Simulation summary

a free-standing (011) film of 8 cation layers cut from monoclinic (P21/c) ZrO2, with 3 × (O replaced by 2 F) on each face per 38 Å² cell | r2SCAN+rVV10 (remark: not checked against measurements) | surface formation energy (mean of both faces, relative to the crystal and free HF and H2O at 0 K): -0.83 J m-2 | total energy referenced to the monoclinic (P21/c) bulk crystal and isolated HF and H₂O at T = 0 K: -245.9 meV per cation | substitution energy per O replaced with 2 F, relative to the clean slab, with HF as reactant and H₂O as by-product (negative if exothermic): -2.077 eV | abs(E_vac(top face) − E_vac(bottom face)): 0.00 eV | ionization energy shift with respect to the bare film (referenced to the bulk band edge, average of both faces): 3.35 eV
free-standing (100) film of 5 cation layers cut from body-centred tetragonal (P42/mnm) ZnO, indexed with a = 5.5 Å, b = 5.5 Å, c = 3.3 Å, no adsorbates | LDA on r2SCAN+rVV10 geometries (remark: not checked against measurements) | surface formation energy (mean of both faces): 0.78 J m-2 | relative energy (bulk P63mc wurtzite taken as zero): 247.4 meV per cation | energy of the crystal that it was cut from relative to the bulk wurtzite (P63mc) phase: 73.0 meV per cation | abs(E_vac(top face) − E_vac(bottom face)): 0.00 eV
free-standing HfO₂ slab (parent phase: monoclinic P21/c, orientation: (1̄11), cation layers: 5), NH substituted for O on both faces, 4 per face per 44 Å² cell | LDA on r2SCAN+rVV10 geometries (remark: not checked against measurements) | surface formation energy (mean of both faces, relative to the crystal and free NH3 and H2O at 0 K): 2.92 J m-2 | total energy referenced to the monoclinic (P21/c) bulk crystal and isolated NH₃ and H₂O at T = 0 K: 793.5 meV per cation | reaction energy ΔE per replacement of O with NH on the pristine film, consuming NH₃ and releasing H₂O (negative if favourable): 1.034 eV
cubic NTi (space group Fm3̄m, no. 225), (375) face, unreconstructed, vicinal to N-ended (111), second lowest-energy edge termination in PBEsol at midway chemical potentials, whose least coordinated atom is N with 2 neighbours, stoichiometric | RPBE on rescaled PBEsol geometries (remark: not checked against measurements; a single point with large forces left, so relaxing it would change the energy; may include a rearrangement that the flat terrace's cell can't make) | surface formation energy (chemical potentials midway between the pure elements' limits): 3.09 J m-2
free-standing Hf₀.₅Zr₀.₅O₂ slab (parent phase: monoclinic P21/c, orientation: (1̄11), cation layers: 2), Hf and Zr ordered on alternate planes, bare slab with its in-plane cell relaxed, areas taken before relaxation | one-shot HSE06 on r2SCAN+rVV10 orbitals and geometries (remark: not checked against measurements) | surface formation energy (mean of both faces): 0.98 J m-2 | ΔE vs. bulk monoclinic (P21/c): 671.4 meV per cation
Si₂W, (3 2 1̄) surface plane, C11b structure, unreconstructed, vicinal to (110), third lowest-energy edge termination in PBEsol at midway chemical potentials, whose least coordinated atom is W with 5 neighbours, with 1 fewer Si atom per period than the crystal and its terraces would have | PBEsol (remark: not checked against measurements) | surface formation energy (chemical potentials midway between the pure elements' limits): 3.17 J m-2
tetragonal Al₃Zr (space group I4/mmm, no. 139), (103) face, outer planes as cut: Al/Al/Al/Zr at depths of 0.0/0.4/0.8/1.2 Å, axes: 4.0 × 4.0 × 17.3 Å | rev-vdW-DF2 (remark: not checked against measurements) | surface formation energy (at mid-range chemical potentials): 1.79 J m-2 | surface formation energy (Al-poor limit): 1.82 J m-2 | surface formation energy (Al-rich limit): 1.75 J m-2
orthorhombic RhSi (space group Pnma, no. 62), (201) face, outer planes as cut: Rh/Si/Si/Rh at depths of 0.0/0.3/0.7/1.1 Å, axes: 5.6 × 3.1 × 6.4 Å | rev-vdW-DF2 (remark: not checked against measurements) | surface formation energy: 2.43 J m-2